Simulation summary

With r²SCAN+rVV10, we obtain for the point defect V_{As}[0] in ordered GaP0.75As0.25 (space group Cmc21) (32-atom cell) a net spin magnetization integrated over the cell of 0.926 μ_B and a largest single-site spin moment (m_max) of 0.100 μ_B.
With r²SCAN+D3(BJ)-ATM, we obtain for the point defect V_{Ca}[0] in BaCaS3Zn (space group Cmcm) (36-atom cell) (remark: doubtful: the moment doesn't fit the electron count, so bands are partly filled on this k-mesh) a net spin magnetization integrated over the cell of 1.5 μ_B and a largest single-site spin moment (m_max) of 0.181 μ_B.
With PBEsol+SOC, we obtain for Co substituting for Mg in Mg2C (space group Fm-3m) (1 in 32) a net spin magnetization integrated over the cell of 2.998 μ_B, a largest single-site spin moment (m_max) of 1.936 μ_B and a largest magnitude of the atomic orbital moment μL of 0.156 μ_B.
Calculations on the point defect Nd_{Gd} (9-fold site) in Gd2SiO5 (gadolinium orthosilicate) (space group P21/c) (1 in 8) with DFT (PBEsol) yield a net spin magnetization integrated over the cell of 52 μ_B and a largest single-site spin moment (m_max) of 6.806 μ_B.
Calculations on the point defect V_{Al}[0] in AlCrSe3 (space group Cmc21) (30-atom cell) with rVV10 yield a net spin magnetization integrated over the cell of 15 μ_B and a largest single-site spin moment (m_max) of 2.918 μ_B.
Calculations on a neutral N vacancy (site 1 of 2) in Al2NP (space group P3m1) (32-atom cell) with WC (remark: doubtful: the moment doesn't fit the electron count, so bands are partly filled on this k-mesh) yield a net spin magnetization integrated over the cell of 0.556 μ_B and a largest single-site spin moment (m_max) of 0.019 μ_B.
With rVV10, we obtain for the point defect Zr_{Te} (6-fold site) in O9Te4 (space group R-3) (1 in 8) (remark: doubtful: the moment doesn't fit the electron count, so bands are partly filled on this k-mesh) a net spin magnetization integrated over the cell of 1.714 μ_B and a largest single-site spin moment (m_max) of 0.117 μ_B.
Calculations on a neutral H interstitial in SrSnP2O8 (space group P-3) (36-atom cell) with N12 (remark: doubtful) yield a net spin magnetization integrated over the cell of 0.002 μ_B and a largest single-site spin moment (m_max) of 0.002 μ_B.
Calculations on a neutral Hf vacancy in CaHfO3 (space group Imma) (30-atom cell) with vdW-DF yield a net spin magnetization integrated over the cell of 4 μ_B and a largest single-site spin moment (m_max) of 0.565 μ_B.
Calculations on the point defect Co_{S} (site 2 of 2) in S (sulphur) (space group P32) (1 in 27) with DFT (PBEsol) yield a net spin magnetization integrated over the cell of 3 μ_B and a largest single-site spin moment (m_max) of 2.116 μ_B.
Calculations on the point defect Eu_{La} in Ba2LaO6Ta (space group R-3) (1 in 4) with DFT (PBEsol) yield a net spin magnetization integrated over the cell of 6 μ_B and a largest single-site spin moment (m_max) of 5.943 μ_B.
With r²SCAN+D3(BJ), we obtain for a neutral O vacancy in KRuTeO6 (space group P312) (27-atom cell) (remark: not the ground state) a net spin magnetization integrated over the cell of 7 μ_B and a largest single-site spin moment (m_max) of 1.670 μ_B.
With r2SCAN meta-GGA, we obtain for the point defect Lu_{Hf} in Ba3Hf2O7 (space group I4/mmm) (1 in 4) (remark: doubtful) a net spin magnetization integrated over the cell of 0.986 μ_B.
With r2SCAN meta-GGA, we obtain for the point defect P_{O} (next to 1 Mg and 2 Mo) in wolframite-type magnesium molybdate (6.25% P) a net spin magnetization integrated over the cell of 1 μ_B and a largest single-site spin moment (m_max) of 0.759 μ_B.
With r²SCAN+rVV10, we obtain for Fe substituting for Be in BeTe (space group F-43m) (1 in 16) a net spin magnetization integrated over the cell of 4 μ_B and a largest single-site spin moment (m_max) of 3.375 μ_B.
With r2SCAN meta-GGA, we obtain for N substituting for O (site 3 of 4) in Cu2SO5 (space group C2/m) (1 in 20) a net spin magnetization integrated over the cell of 9 μ_B and a largest single-site spin moment (m_max) of 0.726 μ_B.
Calculations on the point defect Fe_{Ni} in CeMgNi4 (space group F-43m) (1 in 32) with PBEsol+SOC (remark: doubtful: the moment doesn't fit the electron count, so bands are partly filled on this k-mesh) yield a net spin magnetization integrated over the cell of 2.73 μ_B, a largest single-site spin moment (m_max) of 2.055 μ_B and a largest magnitude of the atomic orbital moment μL of 0.125 μ_B.
With r2SCAN meta-GGA, we obtain for Re substituting for Ag in chalcopyrite AgAlS2 (space group I-42d) (1 in 8) a net spin magnetization integrated over the cell of 2 μ_B.
Calculations on the point defect W_{Ge} (site 1 of 2) in ST12 germanium (1 in 48) with DFT (PBEsol) (remark: doubtful: the moment doesn't fit the electron count, so bands are partly filled on this k-mesh) yield a net spin magnetization integrated over the cell of 1.245 μ_B and a largest single-site spin moment (m_max) of 0.692 μ_B.
With DFT (PBEsol), we obtain for the point defect Ti_{Ca} in CaCuGe2SiSr (space group Fmmm) (1 in 4) (remark: doubtful: two programs disagree under PBEsol) a net spin magnetization integrated over the cell of 0.883 μ_B and a largest single-site spin moment (m_max) of 0.710 μ_B.
Calculations on the point defect Vac_{Li}[0] in LiN2V (space group I-42d) (40-atom cell) with r2SCAN meta-GGA yield a net spin magnetization integrated over the cell of 1 μ_B and a largest single-site spin moment (m_max) of 0.093 μ_B.
With r²SCAN+rVV10, we obtain for the point defect As_{Te} (5-fold site) in Na2PtTe2 (space group Cmc21) (1 in 12) a net spin magnetization integrated over the cell of 1 μ_B and a largest single-site spin moment (m_max) of 0.274 μ_B.
With mTASK, we obtain for the point defect C_{N} (5-fold site) in Ge2Li4N6Sr3 (space group C2/m) (1 in 18) a net spin magnetization integrated over the cell of 1 μ_B and a largest single-site spin moment (m_max) of 0.386 μ_B.
Calculations on the point defect Au_{Zn} (site 2 of 4) in HgSeTe2Zn2 (space group P3m1) (1 in 12) with r2SCAN meta-GGA (remark: doubtful: the moment doesn't fit the electron count, so bands are partly filled on this k-mesh) yield a net spin magnetization integrated over the cell of 0.555 μ_B and a largest single-site spin moment (m_max) of 0.046 μ_B.